Crystal  Space group  System  Theory  Remark  Mean density of states in a window of roughly ±0.4 eV centred on E_F [states/eV per atom]
Cu1 Sr2  Pnma  -  rev-vdW-DF2  -  0.786
Ge3 Si1 Sn3  P1  neutral Si-site vacancy (site 1 of 2), periodic cell with 42 atoms  hybrid DFT (HSE06)  -  0.127
Ga1 O1 Y3  Pm-3m  -  hybrid DFT (HSE06)  -  0.520
Al8 Cu1 Pt2 Ru1  P422  -  DFT (r2SCAN)  doubtful: the cells may differ in a second way, such as a distortion that only some of them made, so their differences needn't come from the stated change  0.415